{"formula": "CsAl₃Sb₂Te₂", "sg": "#160", "xc": "HSE06+D3", "net moment [μB/atom]": 0.00}